atomic Cu adsorbed on Al-terminated θ-CuAl2(001) precovered with 5.5 Cl per nm² (periodic surface cell of 1.46 square nanometres) was studied in rev-vdW-DF2 (remark: the surface itself rearranges; an adsorbed atom has sunk below the surface), where its adsorbate net charge from Bader charge analysis equals -1.61 e, its work function change upon adsorption, ΔΦ equals 0.04 eV and its largest harmonic frequency of the adsorbed species equals 209 cm⁻¹.

Sr in place of Hf paired with a vacancy of O at the 180° domain wall on (010) in polar orthorhombic (Pca21) Hf0.5Zr0.5O2 (with the tetragonal pattern reversed and the polar layers in register, which is locally Pbca, cations ordered in planes that alternate along c, charge 0, defect at (0, 0, 0) and (0.25, -0.25, -0.25) of the non-polar parent's cell, 3-fold O site, one defect per 53 Å² of wall, wall moving with oxygen crossing the cation plane) was studied in r²SCAN+rVV10 (remark: not checked against measurements), where its pristine-wall migration barrier for the same area of wall equals 0.743 eV.